Simulation summary

Na2ScPSe2S2 (space group P2/m, #10) | optPBE-vdW | hole effective mass (harmonic mean over directions): 0.383 m_e
CuInSbSe4 (space group Imma) | PBEsol+D3(BJ) (remark: doubtful: it includes the strain energy of another functional's geometry) | E_form: -0.24 eV atom⁻¹
CaRuFeP2 (space group I-4m2, #119) | DFT-LDA | average volume per atom: 14.5 Å³ per atom
CrRu3 (space group Pm-3m, #221), +1.6% uniaxial strain along [001] | DFT (PBEsol) | average volume per atom: 13.0 Å³ per atom